Computed values

eulytine (Bi$_{4}$Si$_{3}$O$_{12}$); optPBE-vdW (remark: doubtful: it includes the strain energy of another functional's geometry); E$_{f}$ -2.2 eV per atom
tetragonal ordered Ca$_{4}$As$_{2.5}$P$_{0.5}$ (space group I$\bar{4}$), neutral native As interstitial, 28-atom cell, from the pure elements; HSE06 (remark: doubtful: it includes the strain energy of another functional's geometry); energy of formation -0.3 eV
trigonal Zr$_{2}$PdNi$_{3}$Al$_{2}$ (space group P3m1), Ge substituting for Al (next to 3 Ni and 3 Pd), 1 in 8; HSE06; density of electronic states g(E) within roughly 0.4 eV on either side of the Fermi level 0.435 states/eV per atom
Ti$_{2}$MoGe$_{2}$Si$_{4}$, film with its surfaces parallel to the (001) planes, about 13 Å thick (on the ordered crystal's own axes), with Pt for the outermost Si; PBEsol; computed band gap 0.0 eV
monoclinic HfSn$_{4}$S$_{9}$Se (space group Cm); HSE06+D3(BJ); computed direct gap E$_{g}$,dir 1.754 eV
triclinic YAg$_{9}$Bi$_{2}$ (space group P$\bar{1}$), neutral Ag-on-Bi antisite, 36-atom cell; r²SCAN; density of electronic states g(E) within roughly 0.4 eV on either side of the Fermi level 0.397 states/eV per atom
tetragonal TaNb$_{2}$Rh$_{3}$ (space group P4/mmm), neutral interstitial O atom, 24-atom cell, from the pure elements; SevenNet-0 (machine-learned potential); energy of formation -0.8 eV
double perovskite La$_{2}$FeCoO$_{6}$(11$\bar{2}$0) (space group R$\bar{3}$), 5.4 Å film; PBEsol; vacuum work function 4.6 eV